First-principles data

Calculations on carbon at a Σ13 (431)[-111] symmetrical tilt grain boundary in body-centered cubic tungsten (interstitial, 0.98 solute atoms per nm²) with r²SCAN yield a shortest C–W interatomic distance of 2.15 Å, a carbon solute charge by Bader partitioning of -1.55 e and an increase in normal expansion over the pure, solute-free grain boundary of 0.02 Å.